Calculated properties

When orthorhombic Co4Ni3PtTi4W4 (space group Immm) is calculated with MACE-MPA-0 (machine-learned potential), the shear modulus (Hill average) is 75.73 GPa, the Young's modulus (Hill average) is 203.5 GPa, the highest zone-centre vibration of the computed cell is 255.2 cm⁻¹, the energy of mixing from TiWCoPt and TiWCoNi in the Pmmm structure is 4.196 meV/atom, the Poisson's ratio (Hill average) is 0.343 and the longitudinal speed of sound in a polycrystal is 5.196 km/s.
When tetragonal HfMgPt2Sb2 (space group I-42d) is calculated with HISS, the electron effective mass is 0.09 electron masses.
We ran DFT-HSE06 on a neutral Ge vacancy (next to 5 Ge and 5 Mo) in Mo2SiGe3 (space group Cm) (36-atom cell, from the pure elements) (remark: doubtful: it includes the strain energy of another functional's geometry) and found that its formation energy is 2.62 eV.
We ran PET-OMat-S (machine-learned potential) on a neutral iron-site vacancy (V_Fe) (site 2 of 4) in tetragonal Co5Fe11 (space group P4/mmm) (in the iron-rich limit, using a cell of 32 atoms) and found that its formation energy is 1.82 eV.